HSE run on α-quartz silica [P3221], Li_i, net spin 1 μB at charge 0 and 0 μB at charge -1 (remark: one charge is never the lowest (negative U); such values missed their lab check) finished: Franck–Condon energy EFC in final charge state 0, from the ground-state geometry of initial charge state -1 = 2.25 eV, Franck–Condon energy EFC in final charge state -1, from the ground-state geometry of initial charge state 0 = 2.48 eV
HSE run on o-hafnium oxide [Pca21], V_O, on the O site with 4 Hf neighbours at a mean 2.18 Å, net spin 0 μB at charge 0 and 1 μB at charge -1 (remark: such values missed their lab check) finished: Franck–Condon energy EFC in final charge state 0, from the ground-state geometry of initial charge state -1 = 0.87 eV, dimensionless Huang–Rhys coupling constant S for the defect relaxing in charge state 0 from its charge -1 geometry = 26, effective vibrational quantum ħΩ at charge 0 along the generalized coordinate Q between charge states 0 and -1 = 26 meV, Franck–Condon energy EFC in final charge state -1, from the ground-state geometry of initial charge state 0 = 0.76 eV, dimensionless Huang–Rhys coupling constant S for the defect relaxing in charge state -1 from its charge 0 geometry = 22, effective vibrational quantum ħΩ at charge -1 along the generalized coordinate Q between charge states 0 and -1 = 25 meV
HSE run on β-silicon nitride, H_i, net spin 0 μB at charge +1 and 1 μB at charge 0, in a metastable form at charge +1 (remark: a lower electronic state was found; one charge is never the lowest (negative U); such values missed their lab check) finished: Franck–Condon energy EFC in final charge state +1, from the ground-state geometry of initial charge state 0 = 4.31 eV
HISS run on silicon (Si), (Sb_Si–Se_Si) defect complex, net spin 0 μB at charge +1 and 1 μB at charge 0 (remark: it has rearranged away from the named sites; such values missed their lab check) finished: Franck–Condon energy EFC in final charge state +1, from the ground-state geometry of initial charge state 0 = 0.04 eV, dimensionless Huang–Rhys coupling constant S for the defect relaxing in charge state +1 from its charge 0 geometry = 2.0, effective vibrational quantum ħΩ at charge +1 along the generalized coordinate Q between charge states +1 and 0 = 22 meV, Franck–Condon energy EFC in final charge state 0, from the ground-state geometry of initial charge state +1 = 0.04 eV, dimensionless Huang–Rhys coupling constant S for the defect relaxing in charge state 0 from its charge +1 geometry = 1.8, effective vibrational quantum ħΩ at charge 0 along the generalized coordinate Q between charge states +1 and 0 = 22 meV